GePtSiZr in No. 25 by PBE (remark: doubtful: it includes the strain energy of another functional's geometry) -> energy of mixing from ZrPtSi2 and ZrPtGe2 in the Pmma structure -0.977 meV/atom